Task: estimate the r2SCAN+rVV10 result for the band of the skeletal bend at Si bonded to three F and two Ru (mixed with the symmetric Ru-Si stretch of Si bonded to three F and two Ru; the higher in wavenumber of 2 such; one mode per cell) at the reacting site before the step F* + SiF3* → SiF4 (earlier: SiF4 dissociates at its bond to F) on Ru(0001) with no preadsorbed species (1.0 nm² cell) (remark: not checked against measurements).
Answer: infrared intensity (per cell, field normal to the surface) 39 km/mol

Task: estimate the r2SCAN+rVV10 result for the band of the Ge-Si stretch of Si bonded to three C and Ge (mixed with the skeletal bend at Si bonded to three C and Ge; one mode per cell) at the reacting site after the step Ge-H* + SiMe3(NMe2) → Ge-SiMe3* + HNMe2 on Ge(111) slab with a single H atom adsorbed on every top-layer atom (1.2 nm² cell) (remark: not checked against measurements; the product may have lower forms).
Answer: infrared intensity (per cell, field normal to the surface) 3.6 km/mol

Task: estimate the PBEsol result for the band of the antisymmetric Ga-C stretch of CH3 bonded to Ga (one mode per cell) at the reacting site after the step Ga(CH3)3(g) → Ga(CH3)2* + CH3* (at two bonded surface atoms (bare Si and bare Si)) on otherwise H-covered Si(110) (1.3 nm² cell) (remark: not checked against measurements; the product may have lower forms).
Answer: infrared intensity (per cell, field normal to the surface) 0.1 km/mol

Task: estimate the rev-vdW-DF2 result for the band of the bend of OH bonded to Si (mixed with the Si-O stretch of O bonded to B and Si; Si-O stretch of OH bonded to Si; 2 modes per cell) at the reacting site after the step O-H* + BCl3 → O-BCl2* + HCl on α-cristobalite SiO2(101) with 4.9 single silanols per nm² (1.6 nm² cell) (remark: not checked against measurements; the product may have lower forms).
Answer: infrared intensity (per cell, field normal to the surface) 2.1 km/mol

Task: estimate the PBEsol result for the band of the rock of CH2 bonded to two Mo and N (mixed with the twist of CH2 bonded to two Mo and N; one mode per cell) at the reacting site after the step NMe2* → MeN=CH2* + H* (earlier: NMe2 is adsorbed alone) on Mo(110) with no preadsorbed species (1.1 nm² cell) (remark: not checked against measurements; the product may have lower forms).
Answer: infrared intensity (per cell, field normal to the surface) 1.0 km/mol

Q: What does PBEsol give for the band of the rock of NH2 bonded to Si (2 modes per cell) at the reacting site after the step N-H* + Si(nPr)Cl3 → N-Si(nPr)Cl2* + HCl on (0001) surface of β-Si₃N₄ bearing 6.0 NH₂ and 6.0 NH per square nanometer (1.5 nm² cell) (remark: not checked against measurements; the product may have lower forms)?
A: The infrared intensity (per cell, field normal to the surface) is 7.5 km/mol.

Q: What does PBEsol give for the band of the antisymmetric Al-O stretch of O bonded to three Al (one mode per cell) at the reacting site after the step O-SiMe3* + AlMe3 → O-AlMe2* + SiMe4 (earlier: SiMe3(NMe2) binds at O-H and loses NMe2 as HNMe2) on hydroxyl-terminated α-Al₂O₃(0001) (15.3 μ-OH/nm²) (1.4 nm² cell) (remark: not checked against measurements; the product may have lower forms; rough, from few k-points)?
A: The infrared intensity (per cell, summed over both in-plane directions) is 82 km/mol.

Q: What does PBEsol give for the band of the symmetric Mo-O stretch of O bonded to In and Mo (one mode per cell) at the reacting site after the step MoO2Cl2 → MoO2Cl* + Cl* on bare InAs(110) (1.6 nm² cell) (remark: not checked against measurements; the product may have lower forms; rough, from few k-points)?
A: The infrared intensity (per cell, summed over both in-plane directions) is 800 km/mol.

Q: What does rev-vdW-DF2 give for the band of the C-C stretch of CH3 bonded to C (mixed with the rock of CH3 bonded to C; skeletal bend at S bonded to C and two Hf; the higher in wavenumber of 2 such; one mode per cell) at the reacting site after the step OH* + EtSH → SEt* + H2O on hydroxyl-terminated monoclinic HfO₂(1̄11) with 2.3 terminal and 2.3 bridged OH per nm² (1.3 nm² cell) (remark: not checked against measurements; the product may have lower forms)?
A: The infrared intensity (per cell, field normal to the surface) is 0.4 km/mol.

Task: estimate the rev-vdW-DF2 result for the band of the bend of SiH bonded to two Ge and Si (the lower in wavenumber of 2 such; one mode per cell) at the reacting site before the step H* + H* → H2(g) (at neighbouring atoms of two dimers in one row (Si-H and Si-H)) on otherwise clean Si0.25Ge0.75(001)-2×1 (2.5 nm² cell) (remark: not checked against measurements).
Answer: infrared intensity (per cell, field normal to the surface) 0.0 km/mol

Q: What does r2SCAN+rVV10 give for the band of the bend of OH bonded to two Zn (mixed with the twist of SiH2 bonded to two O; the higher in wavenumber of 2 such; one mode per cell) at the reacting site after the step O-H* + O-SiH2(NEt2)* → (O)2SiH2* + HNEt2 (earlier: SiH2(NEt2)2 binds at O-H and loses NEt2 as HNEt2) on amorphous InGaZnO4 with 6.9 OH per nm² (1.2 nm² cell) (remark: not checked against measurements; one small patch, and a learned potential made the glass; the product may have lower forms)?
A: The infrared intensity (per cell, field normal to the surface) is 6.0 km/mol.